With SevenNet-l3i5 (machine-learned potential), we obtain for rhombohedral Ti7Ni6 [R-3m] (remark: without LO-TO splitting) a maximum zone-center phonon frequency (no LO-TO splitting) of 321 cm-1.
Calculations on neutral Ta on the vanadium site (Ta_V) in tetragonal TaVW4Mo2 [P-4m2] (32-site supercell) with PBEsol yield an average DOS within approximately ±0.4 eV of the Fermi level of 0.448 states/eV per atom.
With PBEsol, we obtain for the orthorhombic ordered Cs0.5Rb0.5PbBi (010) surface [Imm2] (film 7.0 angstroms in thickness) an ionisation energy of 3.6 eV.
Calculations on the orthorhombic Au4ZnGe (100) surface [Fddd] (film 9.4 angstroms in thickness) with r²SCAN (remark: doubtful) yield an average DOS within approximately ±0.2 eV of the Fermi level of 0.275 states/eV per atom.